First-principles data

## SrNiSeO6 (space group P312), 2 GPa
SG4 results
lowest Γ-point phonon frequency excluding acoustic modes (imaginary reported as negative): 128.7 cm⁻¹

## TaRuNiCu (space group Pmmm)
DFT (r2SCAN) results
lowest Γ-point phonon frequency excluding acoustic modes (imaginary reported as negative): 143.4 cm⁻¹